[HSE06 with spin–orbit coupling] GeSi2S6 (#15), n-type carriers: Seebeck coefficient S at T = 300 K and doping concentration 1e+18 cm⁻³ = -448 uV/K, Seebeck coefficient S at T = 300 K and doping concentration 1e+19 cm⁻³ = -256 uV/K, Seebeck coefficient S at T = 300 K and doping concentration 1e+20 cm⁻³ = -114 uV/K, Seebeck coefficient S at T = 300 K and doping concentration 1e+21 cm⁻³ = -61 uV/K